Calculated properties

When Al,Cl-codoped polar orthorhombic Hf$_{0.5}$Zr$_{0.5}$O$_{2}$ (Pca2₁) with Al on 6.25% of cation sites and Cl on 3.12% of anion sites (cell and ions relaxed to zero stress, single Hf$_{15}$Zr$_{15}$Al$_{2}$O$_{62}$Cl$_{2}$ SQS cell, single-domain state, 1 along the long axis, 3 along P measured from the fluorite phase) is calculated with PBEsol (remark: not checked against measurements), the elastic stiffness constant C$_{11}$ is 288 GPa, the elastic stiffness constant C$_{22}$ is 359 GPa, the elastic stiffness constant C$_{33}$ is 356 GPa, the elastic stiffness constant C$_{23}$ is 118 GPa, the elastic stiffness constant C$_{13}$ is 78 GPa and the elastic stiffness constant C$_{12}$ is 113 GPa.
When the reaction Al(acnac)3* → Al(acnac)3(g) (acnac = 4-iminopent-2-en-2-olate) at the added Al atom (originally bonded to 5 F) on α-AlF3(01-12) with one added AlF3 unit (1.92 nm² cell) is calculated with rev-vdW-DF2//r2SCAN+rVV10 (remark: not checked against measurements; a state may be metastable; crowded by its periodic images), the desorption energy of the volatile etch product is 3.74 eV.
We ran r2SCAN on PBEsol geometries on Zr randomly substituted for Ru in hexagonal ruthenium [P6$_{3}$/mmc] (defect-to-lattice-site ratio 12.0:100) and found that its approximate relative contribution of ruthenium to the PDOS at E$_{F}$ is 94 % and its approximate relative contribution of zirconium to the PDOS at E$_{F}$ is 6 %.
When tetragonal tantalum trialuminide [I4/mmm] (D0₂₂ structure, P = 4 GPa held constant, shear system (001)[010], other stresses relaxed, stress and strain taken relative to the state at pressure) is calculated with r2SCAN (remark: not checked against measurements; in r2SCAN an instability sets in before the peak), the τ$_{ideal}$ (true shear stress, first peak) is 21.9 GPa and the engineering shear strain γ$_{m}$ corresponding to the stress maximum is 30 %.
When one Ne atom on free-standing monolayer 1H-MoS2 with a vacancy of one Mo and all its six S neighbours is calculated with HSE06-D3(BJ) on r2SCAN+rVV10 geometries (remark: r2SCAN+rVV10 missed its lab check on the few such cases measured; the empty opening is metastable; partly strain, at r2SCAN+rVV10's lattice constant), the saddle-point energy for passage through the sheet, referenced to the gas phase is 0.37 eV and the diffusion barrier through the sheet, starting from the physisorption site is 0.42 eV.
When C on O's site in α-Al2O3 [R-3c] (net spin 1 μB at charge -1 and 0 μB at charge -2, in a metastable form at charge -1) is calculated with HISS (remark: such values missed their lab check), the reorganisation energy λ for q = -1, starting at the q = -2 equilibrium geometry is 1.48 eV, the HR factor, q = -1, starting at the q = -2 geometry is 22, the energy of the effective phonon mode at charge -1, 1D configuration coordinate for the -1/-2 transition is 60 meV, the reorganisation energy λ for q = -2, starting at the q = -1 equilibrium geometry is 1.50 eV, the HR factor, q = -2, starting at the q = -1 geometry is 22 and the energy of the effective phonon mode at charge -2, 1D configuration coordinate for the -1/-2 transition is 61 meV.
We ran transition-state theory on RPBE//r2SCAN+rVV10 on the reaction O-SiMe2(OMe)* + H2O → O-SiMe2(OH)* + MeOH (co-reactant's ligand exchange; following O-H* + SiMe2(OMe)2 → O-SiMe2(OMe)* + MeOH; the grafted Si is bonded to one O of the surface) on α-cristobalite SiO2(101) with 4.9 single silanols per nm² (1.63 nm² cell) (remark: r2SCAN+rVV10 missed its lab check on barriers; a higher saddle may lie on the way) and found that its log10(k$_{f}$/s⁻¹) at 300 °C starting from the adsorbed pre-reaction complex is -1.7 and its log10(k$_{f}$/s⁻¹) at 400 °C starting from the adsorbed pre-reaction complex is 0.2.
We ran r2SCAN molecular dynamics on one impact of a neutral 25 eV He atom on clean (100)-oriented tungsten surface (normal incidence, impact parameters 1.86 and 1.99 Å to two top-layer W atoms, slab at 0 K, depth measured from the topmost host atom, positive inward) (remark: one trajectory, not a mean) and found that its E$_{k}$(slab) after 12.4 fs is 0.16 eV, its E$_{k}$(slab) after 14.9 fs is 0.53 eV, its E$_{k}$(slab) after 28.4 fs is 2.07 eV, its E$_{k}$(slab) after 50.9 fs is 4.64 eV, its E$_{k}$(slab) after 125.9 fs is 7.11 eV and its E$_{k}$(slab) after 276.3 fs is 6.18 eV.
When Ir thermal ALD on Ir(211) with Ir(CH$_{2}$CHCH$_{2}$)$_{3}$ as the precursor and O$_{3}$ as the co-reactant (doses: 10 Pa for 2 s then 100 Pa for 10 s, with 5 s purges) is calculated with a mean-field microkinetic model on optB88-vdW//rev-vdW-DF2 (worse than guessing on published processes) (remark: this model missed its lab check; every site acts as a step edge in the model; the precursor already loosens a ligand as it lands; the model has no sink for the precursor's carbon, so any that stays limits growth; crowding rests on a rough rule; saturation is unsure, as dense layers rebuild the surface; no growth of Ir, with solid IrO2 favoured; that may be false, as this functional puts deposition too far uphill), the net growth per cycle (GPC) of Ir at 200 °C is 0.0072 atoms/nm².
When the reaction Ti(CH3)2Cp2* → Ti(cyclo[CCHCHCHCH])(CH3)2(Cp)* + H* on Si-terminated C54-TiSi2(111) precovered with 7.7 CH3 per nm² (slab cell with a surface area of 1.82 nm²) is calculated with r2SCAN+rVV10//rev-vdW-DF2 (remark: the same calculation in rev-vdW-DF2 missed its lab check on clean surfaces' barriers; the surface itself rearranges), the barrier height from the adsorbed reactant to the transition state is 2.69 eV and the E$_{TS}$ relative to the gas-phase reactant is 2.06 eV.
When the ligand redistribution RhCl3(g) + SiH2I2(g) → RhCl2I(g) + SiH2ClI(g) is calculated with r2SCAN-D4//ωB97X-D3(BJ) (remark: not checked against measurements; a ground state's spin is unsure), the enthalpy of reaction at 298 K is -92.7 kJ mol⁻¹.
We ran HSE06-D3(BJ) on r2SCAN+rVV10 geometries on one O2 molecule on free-standing monolayer h-BN with a triangular 16-atom hole (ten B and six N) whose 12 rim atoms are replaced by O (faces of the relaxed defect differ, and one is labelled the upper face) (remark: r2SCAN+rVV10 missed its lab check on the few such cases measured) and found that its signed depth of the upper-side physisorption well (negative if bound) is -0.069 eV.
When Sc$_{\mathrm{Si}}$ in sinoite (disilicon dinitride oxide) (charge 0, spin 1/2, about C1 symmetry, nucleus: O with 2 Si at 1.62 to 1.64 Å, 2.7 Å from the atom with the most spin) is calculated with HSE06, the principal component of A(¹⁷O) with the smallest absolute value is 0.23 MHz, the ¹⁷O principal hyperfine coupling constant (middle by magnitude) is 0.33 MHz, the ¹⁷O A-tensor eigenvalue of largest magnitude is -15.7 MHz and the core-polarisation term of the isotropic ¹⁷O HFCC is 4.14 MHz.
We ran r2SCAN on the Ti-C pair (Ti on Co's site and interstitial C) in Co [Fm-3m] (108-site supercell, 3.92 Å apart, sharing 1 host neighbour, C beside 6 Co) and found that its local magnetic moment on Ti is 0.71 μB and its local magnetic moment on C is 0.15 μB.
We ran HISS on an As vacancy near the interface of In$_{0.5}$Al$_{0.5}$As strained in-plane to the In$_{0.5}$Ga$_{0.5}$As(001) lattice (9.5 Å into the In0.5Ga0.5As from interface 2, at a site bonded to 2 Ga + 2 In, Fermi level at the VBM of In0.5Ga0.5As, against grey As) (remark: one site in one model; not checked against measurements) and found that its formation energy of the defect with charge q = +3 is 2.53 eV, its formation energy of the defect with charge q = +2 is 2.70 eV, its formation energy of the defect with charge q = +1 is 2.30 eV, its formation energy of the defect with charge q = 0 is 3.29 eV and its formation energy of the defect with charge q = -2 is 5.66 eV.
We ran r2SCAN on HSE06 geometries on the Mn$_{\mathrm{Ga}}$-Li$_{\mathrm{i}}$ complex in wurtzite gallium nitride [P6$_{3}$mc] (charge +1, spin 2, about C1 symmetry, nucleus: Ga with 4 N at 1.93 to 1.99 Å, 3.06 Å from the atom with the most spin) (remark: the isotropic part lacks core polarization; in a test radical the isotropic part was over 25% off the all-electron value) and found that its ⁶⁹Ga isotropic hyperfine coupling is 18.0 MHz and its axial hyperfine coupling constant b of ⁶⁹Ga (with A∥ = a + 2b) is 1.09 MHz.